silicon carbide (SiC) (P63mc, #186), 4H phase, sheared along [2-1-10] on (0001), remaining stresses zero by r²SCAN => bond distance r_Si–C (bond with the largest elongation, shear strain 34.1%) 2.005 Å